Within HSE06, V_N in ordered Sc0.25Ga0.75N (space group Cm, monoclinic) (Wyckoff position 2a (0.06, 0, 0.71)) (remark: further charges may be stable) is found to have an E(3+/2+) - E_VBM of 0.69 eV, an E_CBM - E(3+/2+) of 2.70 eV, an E(2+/+) - E_VBM of 0.93 eV, an E_CBM - E(2+/+) of 2.46 eV, an E(+/0) - E_VBM of 2.83 eV and an E_CBM - E(+/0) of 0.56 eV.
An isolated Ni impurity in Zr4Fe2N (space group Fd-3m, cubic) was studied in r²SCAN (remark: it replaces Fe), where its ΔH_sol at saturation equals -0.08 eV, its volume change ΔV equals -0.3 Å³ per solute atom and its impurity moment μ_imp equals 0.2 μB.